Crystal & Symmetry & System & Functional & Remark & Result \\
\hline
Mn5Cd2Si & I4/mmm & (001) surface & RPBE & - & hydrogen adsorption energy calculated with the RPBE functional -0.41 eV; nitrogen adsorption energy calculated with the RPBE functional -1.70 eV; ΔE_H* − ΔE_N* (RPBE) 1.283 eV \\
W$_{2}$Mn$_{3}$Si & P6$_{3}$/mmc & (0001) surface plane, slab: large & RPBE & - & hydrogen adsorption energy calculated with the RPBE functional -0.99 eV; nitrogen adsorption energy calculated with the RPBE functional -1.87 eV; ΔE_H* − ΔE_N* (RPBE) 0.88 eV \\
LiMg$_{2}$Ga & Fm$\bar{3}$m & (110) surface plane & RPBE & - & hydrogen adsorption energy calculated with the RPBE functional -0.28 eV \\
gamma-MgAgSb & - & (100) surface plane & RPBE & - & hydrogen adsorption energy calculated with the RPBE functional 0.169 eV; *CO adsorption energy ΔE from RPBE -0.26 eV; RPBE adsorption energy of H relative to that of CO 0.43 eV \\
MgCd$_{5}$ & P$\bar{6}$2m & (0001) surface plane & RPBE & relaxed again to a volume 10% larger than its try's & hydrogen adsorption energy calculated with the RPBE functional 0.65 eV \\
ZnInAsSe & R3m & (11$\bar{2}$0) surface plane & RPBE & - & hydrogen adsorption energy calculated with the RPBE functional 0.58 eV \\
AlFe$_{2}$Tm & P6$_{3}$/mmc, No. 194 & (0001) face & RPBE & - & hydrogen adsorption energy calculated with the RPBE functional -0.66 eV; *OH adsorption energy ΔE from RPBE -1.59 eV; RPBE adsorption energy of H relative to that of OH 0.93 eV \\
KMg$_{3}$Ga$_{8}$ & P3m1 & (0001) surface plane & RPBE & relaxed again to a c axis 27% longer than its try's & hydrogen adsorption energy calculated with the RPBE functional 0.12 eV \\
Zr$_{4}$Ni$_{3}$Rh & Pmm2 & (001) surface plane & RPBE & - & hydrogen adsorption energy calculated with the RPBE functional -0.66 eV; *CO adsorption energy ΔE from RPBE -1.64 eV; RPBE adsorption energy of H relative to that of CO 0.98 eV \\
LaCu$_{2}$Zn$_{9}$ & I4$_{1}$/amd & (210) surface plane & RPBE & - & hydrogen adsorption energy calculated with the RPBE functional -0.324 eV; *CO adsorption energy ΔE from RPBE -1.00 eV; RPBE adsorption energy of H relative to that of CO 0.67 eV \\
ZrPd$_{5}$Si & P4/mmm & - & RPBE & −0.53 eV on another face & hydrogen adsorption energy calculated with the RPBE functional -0.30 eV \\
Ag3Ga & P-6m2 & (0001) surface & RPBE & relaxed again to a volume 10% larger than its try's & hydrogen adsorption energy calculated with the RPBE functional 0.32 eV; *OH adsorption energy ΔE from RPBE 0.35 eV; RPBE adsorption energy of H relative to that of OH -0.03 eV \\
ZrPd$_{4}$Au$_{4}$ & I4/mmm & (110) surface plane & RPBE & - & hydrogen adsorption energy calculated with the RPBE functional 0.07 eV; sulfur adsorption energy calculated with the RPBE functional -0.47 eV; ΔE_H* − ΔE_S* (RPBE) 0.54 eV \\
YNiAl$_{5}$ & P4/mmm & (112) surface plane, slab: large & RPBE & - & hydrogen adsorption energy calculated with the RPBE functional -0.28 eV \\
face-centered cubic Hf & - & (100) surface plane & RPBE & - & hydrogen adsorption energy calculated with the RPBE functional -0.60 eV; sulfur adsorption energy calculated with the RPBE functional -3.49 eV; ΔE_H* − ΔE_S* (RPBE) 2.88 eV \\
chalcopyrite ZnSiAs2 & I-42d & (110) surface & RPBE & - & hydrogen adsorption energy calculated with the RPBE functional -0.02 eV \\